r2SCAN on r2SCAN+rVV10 geometries gives a surface Zr atom (bonded to 6 O, and to C of the adsorbate; 0.9 Å below the adsorbate-free surface's top heavy atom) beside intact adsorbed AlMe2Cl on pristine (-111) facet of m-ZrO2 (adsorbate coverage of 0.75 per nm²) an atoms-in-molecules (AIM) charge on Zr in the ground state of 2.65 e and a net Bader charge of the core-ionized zirconium atom, core-hole charge included of 2.67 e. r2SCAN predicts that Zr on Al's site in ScAl [Pm-3m] has a q_Bader(Zr) of 0.05 e, a local magnetic moment on Zr of 0.75 Bohr magnetons, an Ω_rel of 14.3 Å^3, a shortest zirconium-scandium distance of 2.98 Å and a shortest zirconium-aluminum distance of 3.23 Å. r2SCAN+rVV10 gives lone zirconium adatom on suspended monolayer 1H-MoSe2 with a molybdenum monovacancy (at the relaxed adatom position) a net atomic charge of Zr from Bader analysis of 1.68 e, an atomic moment of zirconium by Hirshfeld analysis of 0.07 Bohr magnetons, a total magnetic moment of 2 Bohr magnetons and a r_min(Zr–Se) of 2.44 Å. r2SCAN on r2SCAN+rVV10 geometries predicts that a Zr atom (bonded to 4 N, and to F of the surface) of intact adsorbed Zr(NMe2)4 on α-cristobalite SiO2(101) with 4.9 F per nm² (coverage 0.61 per nm²) (remark: at best metastable, as a reacted form is lower) has an atoms-in-molecules (AIM) charge on Zr in the ground state of 2.37 e, a net Bader charge of the core-ionized zirconium atom, core-hole charge included of 2.28 e and a change in adsorbate Bader electron population from the ground state to the core-hole state (overestimates electron transfer) of 0.10. r2SCAN gives vacancy-mediated migration of zirconium in Al3Sc intermetallic [Pm-3m] (starting from Zr_Al + V_Al, lowest-energy pair with Zr moved to the Sc site) a Q_Bader(Zr), lowest-energy state of 0.78 e, a local magnetic moment on Zr in the most stable configuration of 0 Bohr magnetons, a relaxation volume Ω_rel of the lowest-energy state of 10.4 Å^3, a nearest zirconium-aluminum separation in the lowest-energy state of 2.80 Å and a nearest zirconium-scandium separation in the lowest-energy state of 2.97 Å.